Calculations on AcH2 (Fm-3m) (-2.25% uniaxial strain along [111], other dimensions held) with WC yield a DOS within ~0.2 eV of EF of 0.305 states/eV per atom and a mean Fermi speed of 5.636 10⁵ m/s. With r²SCAN, we obtain for Pt3Ag (Pm-3m, no. 221) (using the Pt3Zn cell parameters) (remark: doubtful) a DOS within ~0.2 eV of EF of 0.814 states/eV per atom. Calculations on LiNbSO (Pmm2, no. 25) with PBEsol yield a DOS within ~0.2 eV of EF of 0.312 states/eV per atom and a mean Fermi speed of 2.954 10⁵ m/s. Calculations on FeNi (R-3m, no. 166) with LDA yield a DOS within ~0.2 eV of EF of 1.183 states/eV per atom, a mean Fermi speed of 3.034 10⁵ m/s, a spin polarization near EF of -21.52 % and a maximum local spin moment of 2.152 μ_B. Experimentally, Fe0.5Ni0.5 (alloy, Fm-3m) has an ordered moment of 2.54 μB (single crystal, for Fe, 300 K, disordered, neutron scattering). With PBEsol, we obtain for ordered Hg1.5Zn1.5Ga (Amm2, no. 38) (remark: doubtful) a DOS within ~0.2 eV of EF of 0.369 states/eV per atom. With PBEsol, we obtain for NaTl-type LiCd (Fd-3m, no. 227) a DOS within ~0.2 eV of EF of 0.326 states/eV per atom and a mean Fermi speed of 10.35 10⁵ m/s. With PBE, we obtain for KAu3NI (P3m1, no. 156) (remark: doubtful) a DOS within ~0.2 eV of EF of 0.050 states/eV per atom. Calculations on a two-dimensional structure of SnSTe (using the MoSTe cell parameters) with PBE yield a DOS within ~0.2 eV of EF of 0.930 states/eV per atom. With PBEsol, we obtain for LaScSi (I4/mmm, no. 139) a DOS within ~0.2 eV of EF of 1.239 states/eV per atom. With PBE, we obtain for BaWSb2 (I4/mmm, no. 139) (remark: doubtful) a DOS within ~0.2 eV of EF of 0.429 states/eV per atom. Calculations on rock salt zirconium mononitride with PBE yield a DOS within ~0.2 eV of EF of 0.335 states/eV per atom and a mean Fermi speed of 10.18 10⁵ m/s. Calculations on ZrTaSiPb (Pmmm, no. 47) (pressurized to 12 GPa) with PBE yield a DOS within ~0.2 eV of EF of 0.501 states/eV per atom.